DFT results

AlGaAg2S4 [I-4] / the RPA on formation and cohesion (on r2SCAN's orbitals) / cohesive energy by the RPA: 3.59 eV per atom / formation energy by the RPA: -0.80 eV per atom